First-principles data

r2SCAN+rVV10 predicts that a free-standing (112) slab of tetragonal (P42/nmc) ZrO₂ with 8 cation layers (Miller indices referred to a 3.6 × 3.6 × 5.2 Å cell, 3 NH₃ adsorbed per 37 Å² surface cell on each side) (remark: not checked against measurements) has an energy of the parent bulk crystal relative to the bulk monoclinic (P21/c) phase of 60.9 meV per cation.

LDA on r2SCAN+rVV10 geometries gives an isolated slab with 5 metal-atom layers built from bulk Fm-3m HfO₂ in the (111) orientation (pristine surface, fixed symmetry) (remark: not checked against measurements) an energy of the parent bulk crystal relative to the bulk monoclinic (P21/c) phase of 166.0 meV per cation.

PBEsol on r2SCAN+rVV10 geometries predicts that a free-standing (111) film of 2 cation layers cut from polar orthorhombic (Pca21) Hf0.5Zr0.5O2 (polar axis c, Hf and Zr in alternate planes, with 4 × (O replaced by 2 F) on each face per 45 Å² cell) (remark: not checked against measurements) has an energy of the parent bulk crystal relative to the bulk monoclinic (P21/c) phase of 55.2 meV per cation.